{"compound": "WCl5 on a Si(100)-(2×1) slab whose dimer atoms each carry one F", "system": "undissociated, 0.85 molecules/nm²", "method": "r2SCAN+rVV10", "shortest bond from adsorbate W to surface F [Å]": 2.32, "largest change in W-Cl bond length on adsorption [Å]": 0.098}